r²SCAN+rVV10 gives an O atom (bonded to H and C, and to Hf of the surface; donating an H bond to Cl) of intact adsorbed MeOH on chlorinated m-HfO2(-111) slab with Cl densities of 2.3 nm⁻² (terminal) and 6.9 nm⁻² (bridging) (coverage 0.76 per nm²) an internuclear distance of the oxygen-hydrogen bond of 0.98 Å, an internuclear distance of the oxygen-carbon bond of 1.44 Å, an O(adsorbate)-Hf(surface) bond distance of 2.46 Å, a d(H···Cl) of the donated H-bond of 2.21 Å and a height above the topmost non-hydrogen atom of the adsorbate-free surface of 0.4 Å.